{"formula": "GaBP2 (11-20) surface", "sg": "P3m1", "case": "8.8 Å slab", "xc": "HSE06@PBE", "computed energy band gap [eV]": 1.34}
{"formula": "TaMo3S5Se3", "sg": "Pm", "xc": "PBE", "remark": "doubtful: it includes the strain energy of another functional's geometry", "formation energy per atom [eV atom⁻¹]": -0.83}
{"formula": "zinc-blende SnGe", "xc": "PBE", "bulk modulus K [GPa]": 45}
{"formula": "BeZnS2", "sg": "P-4m2", "xc": "PBE+U", "formation energy referenced to the F-43m phases of BeS and ZnS [meV per atom]": 37.84}
{"formula": "hexagonal diamond Sn", "sg": "P63/mmc", "case": "(0001) surface, 11.3 Å film, hydrogen-capped", "xc": "PBE+D3(BJ)", "remark": "doubtful", "N(E) within ~0.2 eV of EF [states/eV per atom]": 0.021}
{"formula": "anatase-type zirconia (110) surface", "case": "5.6 Å slab", "measured": "ZrO2 (phase not stated): electron affinity 2.4 eV", "xc": "PBE", "electron affinity [eV]": 2.47}
{"formula": "ScAl3O6", "sg": "R3", "case": "N substituting for O (site 2 of 2), 8.33% N", "xc": "r²SCAN", "remark": "doubtful", "maximum site-projected spin moment [μB]": 0.548}
{"formula": "CsCl-type LiAg (110) surface", "case": "17.6 Å slab", "xc": "PBE", "remark": "doubtful", "N(E) within ~0.2 eV of EF [states/eV per atom]": 0.331}
{"formula": "Fe2AsI", "sg": "P-6m2", "xc": "PBE", "N(E) within ~0.2 eV of EF [states/eV per atom]": 1.030, "average Fermi velocity [10⁵ m/s]": 2.270, "spin polarization P close to the Fermi level [%]": -49.76, "maximum site-projected spin moment [μB]": 2.000}
{"formula": "PdAu", "sg": "Pm-3m", "xc": "WC", "remark": "doubtful", "N(E) within ~0.4 eV of EF [states/eV per atom]": 0.641}
{"formula": "Pd2Au3", "case": "(100)-oriented film, around 8 Å thick, {211} surface in the parent cubic setting, substitutional Co on the outermost Pd sites", "xc": "PBEsol", "remark": "doubtful", "N(E) within ~0.2 eV of EF [states/eV per atom]": 1.151}
{"formula": "NbB", "case": "(001) film, about 8 Å thick, with Ta for the outermost Nb", "xc": "r²SCAN", "work function φ [eV]": 3.62}